{"compound": "fluorinated monoclinic HfO2(-111) surface (18.3 F/nm²)", "system": "intact adsorbed AlCl3, θ = 0.76 nm⁻²", "method": "r2SCAN on r2SCAN+rVV10 geometries", "remark": "the surface is metastable, as it has a lower form; a bond of the surface opens", "vacuum-level shift upon adsorption (vs. the adsorbate-free surface) [eV]": -0.21}